Computed values

gas-phase reaction Rh(C5Me5)(chd) + H2 → RhH(chd) + C5Me5H, chd: 1,3-cyclohexadiene
functional: ωB97M-V//PBE0-D3(BJ)
remark: not checked against measurements; unsure, as CCSD(T) disagrees
reaction enthalpy at 298 K: 239.0 kJ/mol
Gibbs energy of reaction at 298 K and 1 bar: 215 kJ/mol
Gibbs energy of reaction at 500 K and 1 bar: 198 kJ/mol
Gibbs energy of reaction at 700 K and 1 bar: 182 kJ/mol

F⁻ formation from gaseous CF3CF2CH3 by electron-induced ion-pair dissociation, leaving CH3CFCF3⁺, parent molecule: 1,1,1,2,2-pentafluoropropane
functional: B2GP-PLYP-D3(BJ)//ωB97X-D3(BJ)
remark: not checked against measurements
thermochemical threshold energy at 0 K: 10.18 eV

amorphous oxide of In and Ga in the atomic ratio 1:1, In atom (bonded to 6 O at 2.10 to 2.28 Å), non-defective cell, melt-quench realization 1
functional: LAK on r2SCAN geometries
remark: such values missed their lab check, which had only other elements; a learned potential made the glass
quadrupole coupling C_Q of ¹¹⁵In: 103 MHz

a shorted capacitor of polar (Pca21) HfO2 (001) between NiO2-ended LaNiO3(001) electrodes, 8 cation planes thick, cubic perovskite LaNiO3 strained to fit the film, abrupt single-domain model, polarization counted from cubic fluorite
functional: PBEsol on r2SCAN+rVV10 geometries
remark: the same calculation in r2SCAN+rVV10 missed its lab check; the electrode is strained by up to 6.6%; an electrode reconstructed; a band edge is near the Fermi level in r2SCAN+rVV10, so carriers may spill into the film; includes any change in the interface's bonding
change in the electron barrier on polarization switching (pointing away from the electrode minus toward it): 0.22 eV